Within r2SCAN meta-GGA, a complex of F in an interstitial position and As replacing Si in α-quartz SiO$_{2}$ (charge 0, atom: As with 4 O at 1.71 to 1.76 Å and 1 F at 1.77 Å, part of the defect) is found to have a Bader charge of As (ground state) of 2.88 e.
Within transition-state theory on RPBE//r²SCAN+rVV10, the reaction PCl2* → PCl* + Cl* (decomposition of an adsorbed fragment; the group's Cl moves to a surface Si atom that is two bonds from its site, and its P atom bonds to a surface Si atom that is two bonds from its site) at the two atoms of one dimer (Si-PCl2 and Si-Cl) on otherwise unpassivated Si(001)-(2×1) (cell cross-section 2.36 nm² parallel to the surface) (remark: r2SCAN+rVV10 missed its lab check on barriers; a bare dimer is flat rather than buckled in some state) is found to have a log10 of the rate constant of crossing the barrier in s⁻¹ (400 °C) of 10.5, a log10 of the rate constant of crossing the barrier in s⁻¹ (600 °C) of 11.0, a log10 of the rate constant of crossing the barrier in s⁻¹ (800 °C) of 11.3 and a log10 of the rate constant of crossing the barrier in s⁻¹ (1000 °C) of 11.5.
Within r²SCAN+rVV10, one CH4 molecule in phosphosilicate glass (PSG) with P:Si = 1:8 (Si$_{32}$P$_{4}$O$_{74}$ model) (closest guest–host pair H···O at 2.07 Å, in one cell's bottleneck, bounded by a ring of 9 Si, 1 P and 10 O and centred 2.12 Å from the nearest atom of the glass without the guest) (remark: not checked against measurements; the glass is a bond-switching model) is found to have a barrier to permeation (highest point of the easiest path through the glass, relative to the free gas) of 1.27 eV, a barrier to diffusion (highest point of the easiest path through the glass, relative to the lowest site) of 1.64 eV and a zero-point correction to the barrier to permeation of 0.14 eV.
Within r²SCAN+rVV10, the reaction N-H* + Mo(NMe2)4 → N-Mo(NMe2)3* + HNMe2 (Mo(NMe2)4 = tetrakis(dimethylamido)molybdenum) on β-Si3N4(0001) with 6.0 OH and 6.0 NH per nm² (1.50 nm² cell) (remark: not checked against measurements; other bonds change too; the product isn't quite the equation's; the slab has a lower form) is found to have a reaction energy (from the separated reactants to the separated products) of -0.12 eV.
An In atom (bonded to 6 O; to 5 O without the defect; 3.31 Å from the defect) at interstitial H (charge -1; as H on metal; nearest metals In at 1.8 Å, In at 2.0 Å, Ga at 2.8 Å, In at 3.1 Å and Zn at 3.2 Å) in amorphous In-Ga-Zn oxide (In:Ga:Zn = 2:2:1) was studied in r2SCAN meta-GGA (remark: such values missed their lab check, which had only other elements; a learned potential made the glass; usually not the lowest form at this charge), where its quadrupole coupling C_Q of ¹¹⁵In equals -263 MHz and its field-gradient asymmetry η equals 0.49.
the formation of PtF$_{5}$ and CH$_{3}$F from PtF$_{6}$ and CH$_{3}$ via gas-phase abstraction was studied in CCSD(T)//ωB97X-D3(BJ) (remark: the same calculation in ωB97M-V missed its lab check on transition metals' reaction enthalpies; strong spin-orbit coupling is left out), where its reaction enthalpy at 298 K equals -278.1 kJ/mol.
The reaction C5HF6O2* + H* → Hhfac at a full inhibitor layer of hexafluoroacetylacetone (enol) (bound by Hhfac + OH* → C5HO2F6* + H2O; 2.5 per nm²) on amorphous HfO$_{2}$ with 6.7 OH/nm² (cell footprint 1.19 nm²) was studied in HSE06-D3(BJ)//r²SCAN+rVV10 (remark: r2SCAN+rVV10 missed its lab check on layers' densities and losses; one patch of a glass that a learned potential made), where its activation barrier equals 1.72 eV, its reaction energy (to the adsorbed products) equals 1.70 eV, its reaction energy (to the separated products) equals 2.05 eV and its desorption energy of the gaseous product equals 0.35 eV.
Within RPBE//r²SCAN+rVV10, the removal of one surface atom as Mo(g) on initially bare Mo(100), after adsorbing 1.3 N per nm² (0.79 nm² cell) (remark: not checked against measurements; an upper bound; r2SCAN+rVV10's magnetism here may be an artefact) is found to have a removal energy (at the easiest site found, with any ligands taken from the surface) of 5.91 eV.
Within optB88-vdW//rev-vdW-DF2, SiF$_{3}$CH$_{3}$ adspecies on the Si termination of tetragonal MoSi$_{2}$(112) (remark: the same calculation in rev-vdW-DF2 missed its lab check on binding energies) is found to have a harmonic free energy of adsorption at 10 Pa (200 °C) of 0.76 eV, a harmonic free energy of adsorption at 10 Pa (300 °C) of 0.98 eV and a harmonic free energy of adsorption at 10 Pa (400 °C) of 1.20 eV.
CH$_{3}$CHCHC on the Si-terminated C49-TiSi$_{2}$(021) surface (a < c < b) was studied in rev-vdW-DF2, where its net Bader charge on the adsorbate equals -1.77 e, its work function change on adsorption (one adsorbate per 1.36 nm²) equals -0.31 eV and its highest harmonic wavenumber of the adsorbate equals 3005 cm-1.
Within r2SCAN meta-GGA, a Ga atom (bonded to 4 O; 3.49 Å from the defect) at an O vacancy holding one H (charge +1; as H on metal; the missing O was bonded to 1 In, 1 Ga and 1 Zn; nearest metals Ga at 1.8 Å, Zn at 2.1 Å, In at 2.4 Å, Zn at 3.0 Å and Ga at 3.5 Å) in amorphous-phase InGaZnO$_{4}$ (remark: not checked against measurements; a learned potential made the glass; includes a lasting rearrangement of the glass; without the cell's charged background, about 0.2 eV higher per unit of positive charge; with the core hole its sign may differ) is found to have an initial-state Ga 1s binding-energy shift (relative to its element's mean in the defect-free film) of -0.37 eV and an initial-state Ga 1s binding-energy shift (relative to the same atom without the defect) of 0.10 eV.
interstitial H in a non-crystalline In-Ga-Zn mixed oxide (In:Ga:Zn = 3:1:2 by moles of metal) (site-averaged value) was studied in DD-PBE0 + transition-state theory with r²SCAN prefactors (remark: a learned potential made the glass; not checked against measurements; only 8 of 28 sites gave a value; in r2SCAN it would probably ionise first at some sites; a larger cell would probably lower r2SCAN's barrier at most sites), where its log10 of the lowest-barrier hop's rate per second (charge -1, from H on metal to a hydroxyl, at 100 °C) equals -3.1, its log10 of the lowest-barrier hop's rate per second (charge -1, from H on metal to a hydroxyl, at 250 °C) equals 1.6 and its log10 of the lowest-barrier hop's rate per second (charge -1, from H on metal to a hydroxyl, at 400 °C) equals 4.2.
Within r2SCAN meta-GGA, a free-standing 1.05 nm thick (110) film of RuAl (Pm-3m) (5 atomic layers, 300 K, current along [001], by projection on atomic spheres) (remark: magnetic here, unlike the bulk, perhaps spuriously; functionals differ widely on its moments) is found to have a share of the ballistic conductance (layer 1 from the top, Al/Ru) of 21.4 %, a share of the ballistic conductance (layer 2 from the top, Al/Ru) of 19.3 % and a share of the ballistic conductance (layer 3 from the top, Al/Ru) of 18.6 %.
Within PBE0-D3(BJ)/SMD//B3LYP-D4, the aqueous cleavage of the Si-C bond of Si(OH)3-CH2SiH3 (a cluster model of SiC or SiCO) by OH⁻ (4 further explicit waters, etchant at 1 mol/L, associative path) (remark: this method missed its lab check; B3LYP-D4 and ωB97M-V disagree, so the saddle may be misplaced) is found to have a Gibbs energy barrier at 25 °C (largest rise from the reactants or any minimum reached first) of 108.1 kJ/mol and a log10 of the Eyring rate per bond in s⁻¹ (25 °C, 1 mol/L of etchant) of -6.1.
Within r2SCAN meta-GGA, In in hcp Ru at the symmetric tilt grain boundary with boundary plane (10-11) and rotation axis [1-210] (optimal segregation site, A = 0.66 nm² per solute atom) is found to have a shortest In-Ru distance from the solute of 2.67 Å, a Bader charge of the In solute of 0.60 e and a Voronoi volume of the In solute of 15.2 Å³.
Within r2SCAN meta-GGA, a W atom (bonded to 1 O at 2.14 Å and 8 W at 2.63 to 3.12 Å; in the electrode's outer plane) in a stack of metal-insulator-metal stack (amorphous Al$_{2}$O$_{3}$, W(110) electrodes, O excess of 6.2 atoms/nm²) (remark: one small model of the interface; the stack has a lower, rebuilt form) is found to have a Bader charge of W (ground state) of 0.26 e.